C-type Y₂O₃, complex of substitutional Ge on the Y site and substitutional Si on the Y site, charge -2, C1 symmetry by HSE06 at r2SCAN's lattice -> average distance between the defect Si atom and 3 neighboring O atoms 1.675 Å